Compound	Space group	Functional	net magnetic moment μ [μB/atom]
InGeSbO6	P312	DFT-HSE06	0.00
monoclinic Bi2 Br4 Hg1 Se2	C2/m	DFT-r2SCAN	0.00
tetragonal Ag1 Au1 Na4	P4/mcc	DFT-r2SCAN	0.00
cubic As1 Ba1 Ir1	P2$_{1}$3	DFT-r2SCAN	0.00
tetragonal Cd1 Ga1 Pd2	P4/mmm	DFT-r2SCAN	0.00
rhombohedral Ag3 F3 Mo1 O3	R3	DFT-r2SCAN	0.00
orthorhombic Ca1 O1 Sb2 Sr3	Immm	DFT-r2SCAN	0.00
orthorhombic Ba1 Be2 O7 Si2	Pmn2$_{1}$	DFT-r2SCAN	0.00
tetragonal In1 Pd5 Sb1	P4/mmm	DFT-PBE	0.00
cubic Ga1 Os2 V1	Fm$\bar{3}$m	r2SCAN+rVV10	0.00
tetragonal Cu1 Se1 Tl1	P4/nmm	DFT-r2SCAN	0.00
monoclinic Se4 Ta1 Ti1	P2/m	optB86b-vdW	0.00